{"formula": "ordered Si0.5Ge0.4Sn0.1", "sg": "Imm2", "xc": "GFN1-xTB (tight binding)", "isotropic shear modulus μ (Hill approximation) [GPa]": 35.00, "Hill-averaged Young's modulus [GPa]": 91.09, "Poisson's ratio (Hill)": 0.301, "Vickers hardness (empirical model) [GPa]": 5.285}
{"formula": "SnSi6C7", "sg": "R3m", "xc": "PET-OMAD-S (machine-learned potential)", "isotropic shear modulus μ (Hill approximation) [GPa]": 151.8, "Hill-averaged Young's modulus [GPa]": 362.7, "elastic stiffness constant C11 [GPa]": 419.4, "elastic stiffness constant C12 [GPa]": 108.5, "elastic stiffness constant C13 [GPa]": 59.03, "elastic stiffness constant C33 [GPa]": 489.1}
{"formula": "ZrScBC2", "sg": "Cmcm", "xc": "PET-OMAD-S (machine-learned potential)", "isotropic shear modulus μ (Hill approximation) [GPa]": 86.98, "Hill-averaged Young's modulus [GPa]": 222.0, "highest Γ-point phonon frequency of the simulation cell [cm-1]": 1272, "mixing enthalpy with respect to I4/mmm Sc2BC2 and I4/mmm Zr2BC2 [meV atom⁻¹]": -10.35, "Poisson's ratio (Hill)": 0.276, "speed of sound (longitudinal, polycrystalline) [km/s]": 7.559}
{"formula": "In2AlP2As", "sg": "P3m1", "xc": "PET-OMAD-S+D3(BJ) (machine-learned potential)", "isotropic shear modulus μ (Hill approximation) [GPa]": 30.34, "Hill-averaged Young's modulus [GPa]": 79.63, "elastic stiffness constant C11 [GPa]": 116.1, "elastic stiffness constant C12 [GPa]": 49.92, "elastic stiffness constant C13 [GPa]": 43.00, "elastic stiffness constant C33 [GPa]": 132.7}
{"formula": "Ba4TiNbSn2O12", "sg": "I4/mmm", "xc": "MACE-MPA-0 (machine-learned potential)", "isotropic shear modulus μ (Hill approximation) [GPa]": 85.90, "Hill-averaged Young's modulus [GPa]": 211.0, "highest Γ-point phonon frequency of the simulation cell [cm-1]": 655.8, "mixing enthalpy with respect to P4/mmm Ba2TiSnO6 and P4/mmm Ba2NbSnO6 [meV atom⁻¹]": -32.88, "Poisson's ratio (Hill)": 0.228, "speed of sound (longitudinal, polycrystalline) [km/s]": 6.126}
{"formula": "zirconium orthogermanate", "sg": "Cmmm", "xc": "rigid-ion Morse (force field)", "isotropic shear modulus μ (Hill approximation) [GPa]": 135.2, "Hill-averaged Young's modulus [GPa]": 348.5, "Poisson's ratio (Hill)": 0.288, "speed of sound (longitudinal, polycrystalline) [km/s]": 8.932, "isotropic aggregate V_S [km/s]": 4.870, "Θ_D (elastic) [K]": 725.9}
{"formula": "InGa2As2Sb", "sg": "P3m1", "xc": "DFT (PBEsol)", "isotropic shear modulus μ (Hill approximation) [GPa]": 31.29, "Hill-averaged Young's modulus [GPa]": 79.70, "elastic stiffness constant C11 [GPa]": 104.6, "elastic stiffness constant C12 [GPa]": 38.27, "elastic stiffness constant C13 [GPa]": 31.91, "elastic stiffness constant C33 [GPa]": 115.2}
{"formula": "In3AlGa2P2As4", "sg": "C222", "xc": "MACE-MPA-0 (machine-learned potential)", "isotropic shear modulus μ (Hill approximation) [GPa]": 27.65, "Hill-averaged Young's modulus [GPa]": 72.35, "highest Γ-point phonon frequency of the simulation cell [cm-1]": 330.8, "mixing enthalpy with respect to P2 In3Ga3P2As4 and P2 In3Al3P2As4 [meV atom⁻¹]": 4.377, "Poisson's ratio (Hill)": 0.309, "Vickers hardness (empirical model) [GPa]": 4.175}